Calculated properties

With RPBE, we obtain for hcp-Ru STGB (11-23)[1-100] with N solute (0.83 nm² per solute atom) (remark: the same calculation in r2SCAN missed its lab check) a ΔE_seg for the lowest-energy segregation site, bulk Ru interstitial reference (negative = attractive) of -1.42 eV.
Calculations on C-segregated Ru(0001)/TiN(001) coincidence interface (one impurity atom per 1.01 nm², near-coincidence match of 16:11 surface cells, in-plane rotation 4.3°, misfit accommodated by straining TiN 3.1% and -0.2%) with PBEsol (remark: not checked against measurements; an idealized interface, with no sites tried inside the TiN) yield a ΔE_seg for the lowest-energy segregation site, bulk Ru interstitial reference (negative = attractive) of -0.95 eV.